Simulation summary

DFT-HSE06 predicts that Rh4GeO8 (F-43m) has a calculated band-gap energy of 2.3 eV. DFT-HSE06 gives Gd6O(CO3)6(OH)4 (#143) a calculated band-gap energy of 5.8 eV. r2SCAN+rVV10 predicts that Ga1 Na1 O2 (#62) has a calculated band-gap energy of 3.0 eV. DFT-HSE06 predicts that B1 Br6 I3 Nd2 (#193) (remark: 4f levels left out) has a calculated band-gap energy of 3.7 eV. DFT-HSE06 predicts that K2 Mg2 S1 Se2 (#119) has a calculated band-gap energy of 2.8 eV. evGW0 gives La1 O6 Ta1 Zr1 (#33) a calculated band-gap energy of 6.5 eV. DFT-r2SCAN gives O5 Sc2 Se1 (#14) a calculated band-gap energy of 4.7 eV. optB86b-vdW gives Au8 O24 Pb1 Se7 (#1) a calculated band-gap energy of 0.2 eV. HSE06+D3 predicts that Mg5 S1 Se3 Te1 (#160) has a calculated band-gap energy of 1.1 eV. DFT-r2SCAN gives Au1 Pd1 Sc2 (#225) a calculated band-gap energy of 0.0 eV. DFT-HSE06 gives B2 Mg1 N2 (#166) a calculated band-gap energy of 3.0 eV. HSE06 with spin-orbit coupling predicts that S1 Se8 (#5) has a calculated band-gap energy of 2.0 eV.